First-principles data

formula	space group	theory	result	expt.
reidite (ZrSiO4)	I41/a	DFT (r2SCAN)	bulk elastic modulus 246 GPa	ZrSiO4 (zircon, I41/amd): bulk modulus = 227 GPa (single crystal, linear P-V fit, static compression XRD)
CuNi5Br12	C2/m, no. 12	r2SCAN+U+rVV10	Cu 3d PDOS per atom integrated over occupied states 9.5; centroid of the occupied Cu 3d PDOS (E_VBM = 0) -3.59 eV; Ni 3d PDOS per atom integrated over occupied states 8.3; centroid of the occupied Ni 3d PDOS (E_VBM = 0) -3.59 eV; Br 4p PDOS per atom integrated over occupied states 5.5; centroid of the occupied Br 4p PDOS (E_VBM = 0) -2.32 eV	-
orthoferrite YFeO3	-	hybrid DFT (HSE06)	magnitude of the largest Fe magnetic moment within atomic spheres 3.99 μB	-
Sr2Rh2Cu3	C2/m	DFT (r2SCAN)	average Bader volume of Sr 19.6 Å³; average Bader volume of Rh 22.9 Å³; average Bader volume of Cu 17.9 Å³	-
CsTl2ZnBr5	I4/mcm, no. 140	hybrid DFT (HSE06)	calculated VBM–CBM gap 4.0 eV	-
MoMn2B4	Immm, no. 71	DFT (r2SCAN)	450 nm reflectance 52 %; 550 nm reflectance 54 %; 633 nm reflectance 54 %; 650 nm reflectance 54 %	-
LaIr2GeAs	P4/nmm, no. 129	DFT (r2SCAN)	ρλ along the worst axis 46.3 ×10⁻¹⁶ Ω m²	-
BaZn2Al2	I4/mmm, no. 139	DFT (r2SCAN)	width of the energy range where the principal components of Re ε differ in sign 0.00 eV; average interband contribution to Im(ε) in the 800–2500 nm range 20	-